When Al2O3 (α, R-3c) is measured, the band gap is 8.8 eV (300 K). aluminium oxide (space group C2/m, no. 12) was studied in HSE06, where its calculated electronic band gap E_g with SOC included equals 5.93 eV.
Within r2SCAN, Nb4Ru4Ir5 (space group I4/m, no. 87) is found to have a calculated electronic band gap E_g with SOC included of 0.00 eV.